[DFT-PBE] orthorhombic ZrNCl (space group Pmmn): D_calc = 3.44 g/cm3, energy above the lowest-energy combination of other phases = 20 meV atom⁻¹, cohesive energy E_c = 6.12 eV per atom
[DFT-r2SCAN] hexagonal delafossite AgFeO2: D_calc = 6.57 g/cm3, energy above the lowest-energy combination of other phases = -6 meV atom⁻¹, cohesive energy E_c = 4.42 eV per atom [experiment: AgFeO2 (delafossite, R-3m): density 6.39 g/cm³ (single crystal, Berman balance in toluene)]
[r²SCAN+rVV10] HoS (space group Fm-3m) (remark: 4f moments left out): magnetic moment per atom = 0.0 μ_B/atom
[DFT-r2SCAN] tetragonal SmTlPb2 (space group P4/mmm): average volume per atom = 28 Å³ per atom
[DFT-r2SCAN] hexagonal LaCu2Ag3 (space group P6/mmm): enthalpy of formation = -0.1 eV per atom
[DFT-r2SCAN] orthorhombic RuSb2Te (space group Immm): average volume per atom = 25 Å³ per atom
[DFT-HSE06] cubic Li9Al4As7 (space group F-43m): calculated band gap = 1.0 eV
[a fit to the RPA's screening (on r²SCAN's bands)] defect chalcopyrite CdGa2S4: range-separation parameter μ = 1.26 Å⁻¹
[DFT-PBE] monoclinic Na5Hg2 (space group C2/c): enthalpy of formation = -0.2 eV per atom [experiment: Na5Hg2 (phase not stated): formation enthalpy -93.8 kJ/mol]
[r²SCAN+rVV10] trigonal LuCuP2Se6 (space group P-31c): magnetic moment per atom = 0.0 μ_B/atom
[DFT-r2SCAN] orthorhombic SmMg2Cu (space group Cmcm): average volume per atom = 22 Å³ per atom
[r²SCAN+rVV10] rhombohedral Tl4SnTe3 (space group R-3m): bulk modulus B_0 = 25 GPa